perovskite SrTiO3 with 1 Sr replaced by Ba in a supercell of 8 formula units (fully optimized at 0 GPa) was studied in DFT (LDA) (remark: not checked against measurements), where its E − 0.875 E(perovskite SrTiO3) − 0.125 E(perovskite BaTiO3) equals 13.9 meV per formula unit.